| crystal | space group | theory | remark | energy of mixing ΔE_mix (reference states: La3CuO6 and Y3CuO6, both in space group P2/m) [meV/atom] |
|---|---|---|---|---|
| monoclinic La2YCuO6 | P2/m | hybrid DFT (HSE06) | doubtful: it includes the strain energy of another functional's geometry | 37.02 |